First-principles data

Crystal	Symmetry	Case	Functional	Remark	Semilocal electron affinity [eV]	Semilocal ionisation energy [eV]
GaLiPo2	I-42d, No. 122	(110) surface	r²SCAN+rVV10	-	4.05	5.16
strontianite (CO3Sr)	-	(101) surface	r²SCAN+rVV10	about 0.5 eV more on a face of like energy	0.81	5.90
cubic double perovskite AlNbO6Sr2	-	(100) surface	r²SCAN	from the mean of two faces 2.1 eV apart; about 1.5 eV more on a face of like energy	1.65	5.24
ordered Mg0.5Hg0.5S	P-4m2, No. 115	(001) surface	r²SCAN+rVV10	-	4.70	6.21
O7SeTe2	Pmn2_1, No. 31	(010) surface	r²SCAN+rVV10	-	4.60	8.31
Ba2MgO6U	Fm-3m, No. 225	(110) surface	r²SCAN+rVV10	edges about 1.0 eV higher on a face of like energy	3.98	6.29
beta-Gd2Mo3O12	P-42_1m, No. 113	(201) surface	r²SCAN	-	4.02	8.05
Na2Sn4O9	P-3c1	(10-14) surface	r²SCAN	about 1.9 eV less on a face of like energy	4.99	7.42